Calculated properties

r2SCAN run on Hg3PbTe4 in P-43m, no. 215 (remark: doubtful: the gap is so narrow that the bands may be crossed or inverted) finished: theoretical direct band gap = 0.799 eV